[PBE] monoclinic Na2CuF4 [#14], +2% uniaxial strain parallel to [010]: maximum distance from Na to its first-shell neighbors = 2.772 Å, mean strain normal to the load axis = -0.665 %
[PBEsol] orthorhombic NaZnHBr2 [#47], under an applied pressure of 5 GPa: maximum distance from Na to its first-shell neighbors = 2.987 Å, (V − V_0)/V_0 = -9.806 %
[PBE] Na3Ag2F5 [Immm]: maximum distance from Na to its first-shell neighbors = 2.439 Å
[r²SCAN] orthorhombic perovskite sodium zinc fluoride, (001) plane strained biaxially by +3%: maximum distance from Na to its first-shell neighbors = 2.790 Å, strain along the (001) plane normal = -3.035 %